With DFT-r2SCAN, we obtain for an O atom (neighbours Ga at 1.89 Å (which has 4 O), Ga at 1.91 Å (4 O), Zn at 2.08 Å (4 O), Zn at 2.14 Å (4 O); 2.8 Å from the defect) at an O vacancy (charge 0; the missing O was bonded to 2 Ga and 1 Zn; nearest metals Ga at 1.3 Å, Zn at 1.9 Å, Ga at 2.5 Å, Ga at 3.1 Å and Zn at 3.4 Å) in InGaZnO4 in the amorphous state (remark: not checked against measurements; a learned potential made the glass; with the core hole its sign may differ) an initial-state O 1s binding energy relative to the average for oxygen in the defect-free film of 1.08 eV and an initial-state O 1s core-level binding energy shift relative to the same atom in the defect-free structure of 0.48 eV.